ScWN3 [P2_1/m], Sc-on-W antisite | HSE06 (remark: further charges may be stable) | transition level (−1/−3) above Ev: 1.73 eV | transition level (−1/−3) below Ec: 0.85 eV
(101)-oriented LaCoIn5 surface [P4/mmm], top layer In, then In and CoIn | r2SCAN | workfunction: 4.11 eV